{"formula": "MnTeO4", "sg": "P2/c", "xc": "HSE06", "calculated band gap [eV]": 1.34}
{"formula": "B19 AuCd", "sg": "Pmma", "xc": "r2SCAN", "states at Fermi level with spin-orbit coupling [per eV per atom]": 0.26}
{"formula": "Ce5Th3N8", "sg": "R-3m", "xc": "r2SCAN", "resistivity times mean free path along worst axis [×10⁻¹⁶ Ω m²]": 19.2, "spin polarisation of current [%]": -56}
{"formula": "neptunium antimonide", "sg": "P4/mmm", "xc": "r²SCAN+rVV10", "colour CIELAB (L*)": 74, "colour CIELAB (a*)": -1, "colour CIELAB (b*)": -1, "colour CIELAB (C*)": 1}
{"formula": "TiRuP", "sg": "P-62m", "xc": "r2SCAN", "absorption of a small sphere in water (400 to 700 nm) [μm²/μm³]": 10, "absorption of a small sphere in water (700 to 1350 nm) [μm²/μm³]": 3.9}
{"formula": "Ca4BiAsN", "sg": "I4mm", "xc": "r²SCAN+rVV10", "formation energy [eV/atom]": -1.17}
{"formula": "Sr6CuAg3", "sg": "P2_1/m", "xc": "r2SCAN", "states at the Fermi level [per eV per atom]": 0.77}
{"formula": "Nd2Mo2O7", "sg": "I4_1/a", "xc": "r²SCAN+U", "nearest neighbours (Mo–O) [Å]": 2.02, "nearest neighbours (Nd–O) [Å]": 2.28}
{"formula": "Mg3InGa2", "sg": "P4/mmm", "xc": "r2SCAN", "wavelength (dip in reflectance) [nm]": 690, "reflectance (dip in reflectance) [%]": 67}
{"formula": "strontium nickel molybdate", "sg": "Fm-3m", "xc": "r²SCAN+U", "mean electron effective mass [m_e]": 2.70}
{"formula": "Ta2Nb5Ir", "sg": "I4/mmm", "xc": "r2SCAN", "mean Bader charge (Ta) [e]": -0.06, "mean Bader charge (Nb) [e]": 0.42, "mean Bader charge (Ir) [e]": -1.97}
{"formula": "ordered Sn0.25Ge0.5Si0.25", "sg": "I-42d", "xc": "r2SCAN", "field gradient Vzz (Si) [×10²¹ V/m²]": -0.127, "field gradient's asymmetry (Si)": 0.00}
{"formula": "La2RuC", "sg": "Immm", "xc": "r²SCAN+rVV10", "plasma frequency [eV]": 3.48, "rms Fermi velocity [×10⁵ m/s]": 4.01, "resistivity times mean free path [×10⁻¹⁶ Ω m²]": 19.3, "lowest plasma frequency [eV]": 2.23, "highest plasma frequency [eV]": 5.06, "resistivity times mean free path along best axis [×10⁻¹⁶ Ω m²]": 10.8}
{"formula": "Am2ZrTiO6", "sg": "I4/m", "xc": "r²SCAN+U", "states at the Fermi level per eV per atom of its element (Am 6d)": 0.005, "states at the Fermi level per eV per atom of its element (Am 5f)": 0.36, "states at the Fermi level per eV per atom of its element (Zr 4d)": 0.008, "states at the Fermi level per eV per atom of its element (Ti 3d)": 0.022, "states at the Fermi level per eV per atom of its element (O 2p)": 0.008}
{"formula": "Sm2Ir3Ge5", "sg": "Ibam", "xc": "r2SCAN", "states at the Fermi level [per eV per atom]": 0.34}
{"formula": "Mg3Ga2", "sg": "P4/mbm", "xc": "r2SCAN", "electrons per atom (filled shells, Ga 4s)": 1.6, "band centre from the Fermi level (filled shells, Ga 4s) [eV]": -6.26, "electrons per atom (filled shells, Ga 4p)": 3.2, "band centre from the Fermi level (filled shells, Ga 4p) [eV]": -2.77}
{"formula": "Zr6MoRh", "sg": "I4/mmm", "xc": "r2SCAN", "formation energy [eV/atom]": -0.20}
{"formula": "LaCuNb2O7Cl", "sg": "Pbam", "xc": "HSE06", "calculated least direct gap [eV]": 2.86}
{"formula": "Na2Mn(SO4)2", "sg": "C2/c", "xc": "r²SCAN+U", "elastic constant (C11) [GPa]": 88.2, "elastic constant (C12) [GPa]": 32.7, "elastic constant (C13) [GPa]": 28.6, "elastic constant (C22) [GPa]": 74.0, "elastic constant (C23) [GPa]": 28.9, "elastic constant (C33) [GPa]": 82.5}
{"formula": "InGa6", "sg": "P4/nbm", "xc": "r2SCAN", "colour CIELAB (L*)": 94, "colour CIELAB (a*)": 0.00, "colour CIELAB (b*)": 0.00, "colour CIELAB (C*)": 0.00}
{"formula": "In2GaAlTe4", "sg": "C2", "xc": "r²SCAN+rVV10", "energy above hull [meV/atom]": 118, "cohesive energy [eV/atom]": 3.08, "density [g/cm³]": 5.35, "formation energy with spin-orbit coupling [eV/atom]": -0.313}
{"formula": "MnAu6Zn8", "sg": "R-3", "xc": "r2SCAN", "field gradient Vzz (Mn) [×10²¹ V/m²]": 5.51, "field gradient's asymmetry (Mn)": 0.00, "quadrupole coupling size (Mn) [MHz]": 44.0, "highest NQR line (Mn) [MHz]": 13.2}
{"formula": "Cs3Tl2AgBr9", "sg": "P-3m1", "xc": "r²SCAN+rVV10", "plasma frequency [eV]": 2.01, "rms Fermi velocity [×10⁵ m/s]": 7.72, "resistivity times mean free path [×10⁻¹⁶ Ω m²]": 95.8, "lowest plasma frequency [eV]": 1.71, "highest plasma frequency [eV]": 2.15, "resistivity times mean free path along best axis [×10⁻¹⁶ Ω m²]": 83.0}
{"formula": "Mg2Pt3In2", "sg": "R-3m", "xc": "r2SCAN", "field gradient Vzz (Mg) [×10²¹ V/m²]": -1.73, "field gradient's asymmetry (Mg)": 0.00, "quadrupole coupling size (Mg) [MHz]": 8.32, "highest NQR line (Mg) [MHz]": 2.49, "field gradient Vzz (In) [×10²¹ V/m²]": 13.3, "field gradient's asymmetry (In)": 0.00}